Q: What does r2SCAN+rVV10 give for one H2O molecule in a-SiBCN containing 8 at.% H (Si28B24N54C8H10 cell) (bottleneck ring of one model cell (3 Si, 4 B, 1 C, 6 N), center-to-nearest-atom distance 1.63 Å in the undisturbed glass, minimum contact distance 1.64 Å (H···N)) (remark: not checked against measurements; the glass is a bond-switching model; for the intact gas, which may also react with the glass)?
A: The E_a for permeation (highest transition state on the easiest route through the glass vs. the free gas) is 0.79 eV, the diffusion energy barrier ΔE_diff (top of the easiest pathway through the glass, with the lowest-energy site as zero) is 1.55 eV and the ΔZPE (permeation barrier) is 0.13 eV.

Q: What does r2SCAN+rVV10//rev-vdW-DF2 give for N adatom overlayer on Co/Si-terminated CoSi2(110) (1.21 nm² of surface per periodic cell) (remark: not checked against measurements; the surface itself rearranges)?
A: The average formation energy per adsorbate at a coverage of 15.7 nm⁻², relative to gas-phase N2 is -0.67 eV.

Q: What does PBEsol on HSE06 geometries give for a C substitutional on Si in low quartz (SiO2) (charge -1, spin 1/2, about C1 symmetry, nucleus: O with 1 C at 1.33 Å and 1 Si at 1.60 Å, 1.33 Å from the atom with the most spin) (remark: this charge is never the stable one)?
A: The isotropic ¹⁷O hyperfine constant A_iso is -88.7 MHz, the ¹⁷O anisotropic hfi parameter (A∥ − a)/2 is -12.7 MHz, the ¹⁷O nuclear quadrupole coupling e²Qq/h is -9.75 MHz and the integrated spin magnetization in the atom's Voronoi volume is 0.088 electrons.

Q: What does HSE06 + Boltzmann transport with a constant mean free path give for HfBe5 in P6/mmm (r2SCAN structure) (remark: the same calculation in r2SCAN missed its lab check)?
A: The low-field ordinary Hall constant at 295 K for a field applied along the a direction (positive if hole-like) is 4.54 ×10⁻¹⁰ m³/C, the ordinary Hall resistivity per unit field ρ_H/B at 295 K for weak B along c (negative for electron-like conduction) is 6.29 ×10⁻¹⁰ m³/C and the direction-averaged ordinary low-field Hall coefficient R_H at 295 K (negative for electrons) is 5.13 ×10⁻¹⁰ m³/C.

Q: What does rev-vdW-DF2//r2SCAN+rVV10 give for the reaction Hf(OtBu)4 → Hf(OtBu)3* + OtBu* (Hf(OtBu)4 = tetrakis(tert-butoxo)hafnium) at a full inhibitor layer of (dimethylamino)trimethylsilane (bound by SiMe3(NMe2) → SiC5H14N* + ½ H2; 2.0 per nm²) on W(110) (clean surface) (cell footprint 1.48 nm²) (remark: not checked against measurements; from a constrained structure, not a true saddle; the inhibitors move aside, over an unknown barrier)?
A: The apparent activation energy relative to the separated reactants is 3.41 eV, the activation barrier from the adsorbed state is 4.05 eV and the shift of the transition-state energy by the inhibitor, inhibited less uninhibited surface, each at its best site is 5.65 eV.

Q: What does r2SCAN+rVV10 give for a 3-layer stack of MoS2 in AbA CaC AbA stacking (sites lettered from the bottom, anions in capitals, doped by two symmetric gates, carriers at 300 K, atoms held fixed) (remark: not checked against measurements)?
A: The fraction of carriers in layer 1 from the bottom at a hole density of 3×10¹³ cm⁻² is 0.26, the fraction of carriers in layer 2 from the bottom at a hole density of 3×10¹³ cm⁻² is 0.48, the fraction of carriers in layer 3 from the bottom at a hole density of 3×10¹³ cm⁻² is 0.26, the fraction of carriers in layer 1 from the bottom at a hole density of 1×10¹³ cm⁻² is 0.23, the fraction of carriers in layer 2 from the bottom at a hole density of 1×10¹³ cm⁻² is 0.53 and the fraction of carriers in layer 3 from the bottom at a hole density of 1×10¹³ cm⁻² is 0.23.

Task: estimate the r2SCAN+rVV10//rev-vdW-DF2 result for the niobium chloride NbCl5 in C2/m, no. 12 (remark: not checked against measurements; has imaginary modes).
Answer: ΔE_f -1.6 eV per atom
As measured, it has a formation enthalpy of -797.1 kJ/mol (298 K).

Task: estimate the ωB97M-V/SMD//B3LYP-D4 result for the second transition state in the aqueous cleavage of the Si-C bond of Si(OH)3-CH3 (a cluster model of a low-k organosilicate) by F⁻ with NH4⁺ (3 further explicit waters, etchant at 1 mol/L, its parts already together, associative path; at this point: Si-C breaks and H transfer).
Answer: Wiberg bond index (WBI) for the Si-C bond to the departing group 0.25, intrinsic atomic orbital (IAO) charge on the Si center 1.91 e and net atomic charge of the leaving C from IAO population analysis -0.98 e

Task: estimate the DFT (r2SCAN) result for polar o-ZrO2 with 6.25% of the cations replaced by In and 1.56% of the O sites left vacant as compensation (zero pressure, single Zr30In2O63 SQS realization, uniform (no nucleation or domain walls) switching through the tetragonal phase) (remark: the same calculation in r2SCAN+rVV10 missed its lab check; real films switch at far lower fields).
Answer: E_c,int from the path's maximum slope, forward direction 7.8 MV/cm and intrinsic E_c from the steepest slope of the path (backward) 8.6 MV/cm

Task: estimate the rev-vdW-DF2//r2SCAN+rVV10 result for the reaction RuCp2 → Ru(C5H5)* + C5H5* (RuCp2 = bis(cyclopentadienyl)ruthenium) on Ru(0001), with a quarter layer of O in hcp hollows (2×2) (1.01 nm² cell) (remark: not checked against measurements).
Answer: ΔE, separated reactants → adsorbed products, annealed surface -1.24 eV

Task: estimate the RPBE//r2SCAN+rVV10 result for the reaction CuCl2(PMe3)* → CuCl2(PMe3)(g) at the added Cu atom (originally bonded to 3 Cu) on (111) surface of copper with one adatom (simulation cell with a 1.37 nm² cross-section parallel to the surface) (remark: not checked against measurements; a ligand lies nearer to the terrace than to the adatom; a state may be metastable).
Answer: desorption energy of the volatile etch product 1.08 eV

Task: estimate the LAK on r2SCAN geometries result for a Zn atom (bonded to 4 O; 3.75 Å from the defect) at an O vacancy (charge 0; the missing O was bonded to 1 In and 3 Zn; nearest metals In at 1.7 Å, Zn at 1.7 Å, Zn at 1.7 Å, Zn at 2.6 Å and Zn at 3.3 Å) in amorphous indium-zinc oxide (1:1 In:Zn) (remark: such values missed their lab check; a learned potential made the glass).
Answer: nuclear quadrupole coupling constant C_Q of ⁶⁷Zn -19.1 MHz

Task: estimate the vdW-DF2 result for F* on Co(0001) with 1 ML H* in fcc hollows (θ = 1.19 nm⁻²) (remark: not checked against measurements; at best metastable, as a reacted form is lower in r2SCAN+rVV10).
Answer: adsorption energy, negative when adsorption is favourable -2.97 eV and adsorption energy per half F2 molecule consumed, free F2 as reference -2.05 eV

Task: estimate the transition-state theory on ωB97M-V//r2SCAN+rVV10 result for butanoic acid adsorbed on amorphous HfO2 with 6.7 OH per nm² (1.19 nm² cell, gas at 10 Pa) (remark: not checked against measurements; one patch of a glass that a learned potential made).
Answer: log10 of the equilibrium fractional coverage by the intact molecule at 250 °C, ignoring reactions -0.1

Task: estimate the r2SCAN+rVV10 result for a short-circuited IrO2(100)/Hf0.5Zr0.5O2(001)/IrO2(100) capacitor with a polar Pca2_1 film and O-terminated electrodes (8 cation planes thick, ordered alloy, rutile IrO2 strained to fit the film, abrupt single-domain model, polarization counted from cubic fluorite, polarized from bottom to top, with one O vacancy in the outermost layer at the top interface, one per 79 Å², neutral cell, planes counted from the interface that the polarization points away from) (remark: not checked against measurements; the film became distorted at an interface).
Answer: out-of-plane polar offset Δz(cation–anion) at cation plane 2 0.08 Å, out-of-plane polar offset Δz(cation–anion) at cation plane 3 0.17 Å, out-of-plane polar offset Δz(cation–anion) at cation plane 4 0.17 Å, out-of-plane polar offset Δz(cation–anion) at cation plane 5 0.17 Å, out-of-plane polar offset Δz(cation–anion) at cation plane 6 0.17 Å and out-of-plane polar offset Δz(cation–anion) at cation plane 7 0.16 Å

Q: What does r2SCAN+rVV10 give for the ligand transfer F* + Hhfac → hfac* + HF, which hands hfac to a top Zr atom (originally bonded to 6 F) on β-ZrF4(100) (1.54 nm² cell)?
A: The bond length of the newly formed O–Zr bond in the product state is 2.17 Å.